Formula, Functional, Remark, "Intrinsic activation energy of the surface step, from the adsorbed reactant [eV]"
the reaction RuH2(PF3)2* → RuH2(PF3)* + PF3* on Ru(0001), optB88-vdW//rev-vdW-DF2, the same calculation in rev-vdW-DF2 missed its lab check; a ligand is bound by another atom than usual; an earlier saddle may be higher, 0.45
bond scission of adsorbed SiH2F that gives SiHF* and H* on molybdenum (111), r²SCAN+rVV10//rev-vdW-DF2, the same calculation in rev-vdW-DF2 missed its lab check, 0.27